1. TeCl2 (space group P21/m): HSE computed direct gap Eg^dir 1.46 eV
2. TlTcO4 (thallium(I) pertechnetate) (space group I41/a, no. 88): HSE computed direct gap Eg^dir 2.92 eV, computed Eg^SOC 2.79 eV